We ran PBEsol on r2SCAN geometries on Nb substituting for W in amorphous W4N (mean value over the sites sampled) (remark: not checked against measurements; a learned potential made the glass; sites were chosen for an easy hop of the host's atom) and found that its energy barrier for hopping into an adjacent W vacancy is 0.44 eV.
We ran r2SCAN on B on W's site in amorphous W36Si14N50 (mean over sites) (remark: not checked against measurements; a learned potential made the glass; some hops don't start from their lowest state; sites were chosen for an easy hop of the host's atom) and found that its energy barrier for hopping into an adjacent W vacancy is 1.35 eV.